formula	space group	theory	result
MgPdAg2	P4/mmm	DFT (r2SCAN)	magnitude of the Pd quadrupole coupling constant 77.7 MHz; highest Pd NQR frequency 23.3 MHz; principal EFG component Vzz at the Ag site 5.86 ×10²¹ V/m²; silver electric field gradient (EFG) asymmetry parameter 0.97
GaLiSiF6	#149	DFT (r2SCAN)	magnitude of the Ga quadrupole coupling constant 6.04 MHz; highest Ga NQR frequency 3.02 MHz; principal EFG component Vzz at the Si site 0.121 ×10²¹ V/m²; silicon electric field gradient (EFG) asymmetry parameter 0.00; principal EFG component Vzz at the F site 11.5 ×10²¹ V/m²; fluorine electric field gradient (EFG) asymmetry parameter 0.21
BaCrS3	P63/mmc	DFT (r2SCAN)	magnitude of the Cr quadrupole coupling constant 8.93 MHz; highest Cr NQR frequency 4.86 MHz; principal EFG component Vzz at the S site -6.98 ×10²¹ V/m²; sulfur electric field gradient (EFG) asymmetry parameter 0.38; magnitude of the S quadrupole coupling constant 11.7 MHz; highest S NQR frequency 6.00 MHz
PdIrCo2	#123	DFT (r2SCAN)	magnitude of the Pd quadrupole coupling constant 48.5 MHz; highest Pd NQR frequency 14.5 MHz
Bi2Mg2Ba	#164	r2SCAN+rVV10	magnitude of the Mg quadrupole coupling constant 0.572 MHz; highest Mg NQR frequency 0.172 MHz; principal EFG component Vzz at the Bi site -0.93 ×10²¹ V/m²; bismuth electric field gradient (EFG) asymmetry parameter 0.00; magnitude of the Bi quadrupole coupling constant 9.49 MHz; highest Bi NQR frequency 1.58 MHz
Na2Ga2GeSe6	Fdd2	r2SCAN+rVV10	magnitude of the Ga quadrupole coupling constant 12.5 MHz; highest Ga NQR frequency 6.83 MHz; principal EFG component Vzz at the Ge site -1.35 ×10²¹ V/m²; germanium electric field gradient (EFG) asymmetry parameter 0.11; magnitude of the Ge quadrupole coupling constant 6.38 MHz; highest Ge NQR frequency 1.06 MHz
chalcopyrite CuBSe2	#122	DFT (r2SCAN)	magnitude of the B quadrupole coupling constant 0.039 MHz; highest B NQR frequency 0.020 MHz; principal EFG component Vzz at the Se site -25.3 ×10²¹ V/m²; selenium electric field gradient (EFG) asymmetry parameter 0.86
In2Ir4EuGe4	#121	DFT (r2SCAN)	magnitude of the In quadrupole coupling constant 421 MHz; highest In NQR frequency 67.8 MHz; principal EFG component Vzz at the Ge site -18.5 ×10²¹ V/m²; germanium electric field gradient (EFG) asymmetry parameter 0.16; magnitude of the Ge quadrupole coupling constant 87.6 MHz; highest Ge NQR frequency 14.6 MHz
Ni14NbHf	#123	DFT (r2SCAN)	magnitude of the Nb quadrupole coupling constant 3.38 MHz; highest Nb NQR frequency 0.542 MHz
ZnMnPa2O8	C2	DFT (r2SCAN)	magnitude of the Mn quadrupole coupling constant 17.7 MHz; highest Mn NQR frequency 5.17 MHz
Ga5CoMg	#123	DFT (r2SCAN)	magnitude of the Co quadrupole coupling constant 3.32 MHz; highest Co NQR frequency 0.712 MHz
LaAu5In	P4/nmm	DFT (r2SCAN)	magnitude of the In quadrupole coupling constant 116 MHz; highest In NQR frequency 19.3 MHz
IrCrSrO6	#149	DFT (r2SCAN)	magnitude of the Cr quadrupole coupling constant 13.4 MHz; highest Cr NQR frequency 6.87 MHz; principal EFG component Vzz at the O site 5.98 ×10²¹ V/m²; oxygen electric field gradient (EFG) asymmetry parameter 0.55; magnitude of the O quadrupole coupling constant 3.70 MHz; highest O NQR frequency 1.06 MHz
TiMnSr3O7	#107	r2SCAN+U	magnitude of the Ti quadrupole coupling constant 15.0 MHz; highest Ti NQR frequency 3.21 MHz
Ga3NiMg3Ge2	#189	DFT (r2SCAN)	magnitude of the Ni quadrupole coupling constant 14.6 MHz; highest Ni NQR frequency 7.29 MHz; principal EFG component Vzz at the Ga site -5.24 ×10²¹ V/m²; gallium electric field gradient (EFG) asymmetry parameter 0.42; magnitude of the Ga quadrupole coupling constant 21.6 MHz; highest Ga NQR frequency 11.1 MHz
Ni2Zr4N	#227	DFT (r2SCAN)	magnitude of the N quadrupole coupling constant 0.224 MHz; highest N NQR frequency 0.168 MHz
C16H12BrNO3	P21	r2SCAN+rVV10	magnitude of the Br quadrupole coupling constant 542 MHz; highest Br NQR frequency 272 MHz
ThGeTe	#139	r2SCAN+rVV10	magnitude of the Ge quadrupole coupling constant 103 MHz; highest Ge NQR frequency 16.4 MHz; principal EFG component Vzz at the Te site -2.61 ×10²¹ V/m²; tellurium electric field gradient (EFG) asymmetry parameter 0.00
EuMgC2O6	#148	DFT (r2SCAN)	magnitude of the O quadrupole coupling constant 7.60 MHz; highest O NQR frequency 2.03 MHz
PaIn2BaCl8	#47	r2SCAN+rVV10	magnitude of the In quadrupole coupling constant 54.2 MHz; highest In NQR frequency 8.98 MHz
Zr2MoRu	P4/mmm	DFT (r2SCAN)	magnitude of the Ru quadrupole coupling constant 37.5 MHz; highest Ru NQR frequency 11.3 MHz
YLuBa3S6	#167	r2SCAN+rVV10	magnitude of the S quadrupole coupling constant 2.34 MHz; highest S NQR frequency 1.32 MHz
Ga3ZnRh4Sr2	#115	DFT (r2SCAN)	magnitude of the Zn quadrupole coupling constant 3.45 MHz; highest Zn NQR frequency 1.03 MHz
Li3Cu2HP4O14	P-1	r2SCAN+U	magnitude of the H quadrupole coupling constant 0.040 MHz; highest H NQR frequency 0.038 MHz
MnIrPtGa	I-4m2	DFT (r2SCAN)	magnitude of the Ga quadrupole coupling constant 2.02 MHz; highest Ga NQR frequency 1.01 MHz
CuPd9Sc2	#123	DFT (r2SCAN)	magnitude of the Cu quadrupole coupling constant 2.45 MHz; highest Cu NQR frequency 1.23 MHz
Cu2C3N3H3I2	#36	DFT (r2SCAN)	magnitude of the I quadrupole coupling constant 298 MHz; highest I NQR frequency 89.5 MHz
HfNa2GeSe4	#10	DFT (r2SCAN)	magnitude of the Ge quadrupole coupling constant 9.22 MHz; highest Ge NQR frequency 1.54 MHz
K2CaS2O8	#166	DFT (r2SCAN)	magnitude of the Ca quadrupole coupling constant 3.32 MHz; highest Ca NQR frequency 0.712 MHz; principal EFG component Vzz at the S site -0.66 ×10²¹ V/m²; sulfur electric field gradient (EFG) asymmetry parameter 0.00; magnitude of the S quadrupole coupling constant 1.11 MHz; highest S NQR frequency 0.553 MHz
RbH2ICl8	P-1	r2SCAN+rVV10	magnitude of the H quadrupole coupling constant 0.154 MHz; highest H NQR frequency 0.116 MHz; principal EFG component Vzz at the I site -3.48 ×10²¹ V/m²; iodine electric field gradient (EFG) asymmetry parameter 0.62; magnitude of the I quadrupole coupling constant 57.9 MHz; highest I NQR frequency 16.3 MHz
Ni2BaP2	#139	DFT (r2SCAN)	magnitude of the Ni quadrupole coupling constant 4.56 MHz; highest Ni NQR frequency 2.28 MHz; principal EFG component Vzz at the P site 0.93 ×10²¹ V/m²; phosphorus electric field gradient (EFG) asymmetry parameter 0.00
InLa2N	#63	DFT (r2SCAN)	magnitude of the N quadrupole coupling constant 0.601 MHz; highest N NQR frequency 0.498 MHz